Relaxed structures from a DFT study of the gas-phase abstraction Ni(tmeda)Cl2 + O → Ni(CH3N(CH2)CH2CH2N(CH3)CH3)Cl2 + OH; tmeda: tetramethylethylenediamine

They can include metastable forms and fragments. Learned potentials proposed many of the starting structures.

The products' complex (6 C, 2 Cl, 16 H, 2 N, 1 Ni and 1 O atoms, triplet), relaxed in ωB97X-D3(BJ):
28
pbc="F F F"
Ni 1.196 0.425 0.878
C -1.091 -2.206 1.514
H -2.005 -2.788 1.324
H -0.227 -2.667 1.008
H -0.885 -2.197 2.592
N -1.29 -0.839 1.056
C -0.68 0.197 1.686
H -1.064 1.194 1.44
H 2.863 0.996 2.631
H -0.428 0.029 2.737
C -1.704 -0.653 -0.325
H -2.31 0.263 -0.389
H -2.355 -1.492 -0.607
C -0.527 -0.603 -1.304
H 0.074 -1.517 -1.197
H -0.93 -0.566 -2.334
N 0.376 0.538 -1.079
C 1.548 0.421 -1.971
H 1.239 0.484 -3.031
H 2.053 -0.534 -1.781
H 2.245 1.242 -1.752
C -0.298 1.818 -1.358
H -0.733 1.814 -2.375
H 0.429 2.633 -1.272
H -1.093 2.014 -0.628
Cl 2.11 -1.628 0.636
Cl 1.588 2.742 1.205
O 1.9 0.878 2.693

The reactants' complex (6 C, 2 Cl, 16 H, 2 N, 1 Ni and 1 O atoms, triplet), relaxed in ωB97X-D3(BJ):
28
pbc="F F F"
Ni -0.203 1.4 0.555
C 2.394 0.603 -0.583
H 2.629 0.098 0.359
H 3.013 0.187 -1.398
H 2.606 1.672 -0.456
N 0.964 0.435 -0.91
C 0.701 1.035 -2.23
H -0.363 0.943 -2.475
H 1.315 0.54 -3.004
H 0.949 2.102 -2.184
C 0.58 -0.992 -0.872
H 1.424 -1.632 -1.179
H -0.227 -1.152 -1.598
C 0.114 -1.362 0.527
H 0.93 -1.223 1.249
H -0.212 -2.416 0.564
N -0.995 -0.467 0.937
C -1.306 -0.664 2.371
H -2.066 0.069 2.672
H -0.406 -0.505 2.972
H -1.699 -1.682 2.532
C -2.222 -0.793 0.177
H -3.04 -0.154 0.523
H -2.092 -0.599 -0.891
H -2.48 -1.854 0.341
Cl -1.931 2.133 -0.578
Cl 1.18 1.296 2.275
O 0.444 2.982 0.305
